When the Mössbauer hyperfine parameters of 237Np in K₂NpI₂Cl₄ (I4/mmm) is calculated with r2SCAN, the neptunium isomer shift referenced to NpAl₂ is -4 mm/s. We ran r2SCAN on Zr₂Mn₂Si₂C (C2/m) and found that its logarithmic derivative of the magnetic moment with respect to volume is 2.83 and its K is 158 GPa. When Ag₂AuZn₆ (C2/m) is calculated with r2SCAN, the imaginary part of the interband dielectric function at 3 eV is 10 and the imaginary part of the interband dielectric function at 5 eV is 3.4. We ran r2SCAN on Ca₃B₂N₄ (C2/m) and found that its occupation n_2p per B atom is 1.5, its occupied B 2p band center relative to the valence band maximum is -3.13 eV, its occupation n_2p per N atom is 4.5 and its occupied N 2p band center relative to the valence band maximum is -2.39 eV.